## InAlMo2O8 (P-3m1)
DFT-PBEsol results
remark: doubtful
effective mass of electrons: 2.19 m_0

## Cu2AlBSe4 (I-4), -3% uniaxial strain along [001]
DFT-HSE06 results
mean transverse strain ε_trans: 1.185 %

## AuPS2 (Cm)
PET-OMAD-S+D3(BJ) (machine-learned potential) results
K_0: 50 GPa

## HgZn4SSe4 (R3m), -0.5% biaxial strain in the (10-10) plane
CAM-B3LYP results
cell volume per atom: 23.6 Å³ per atom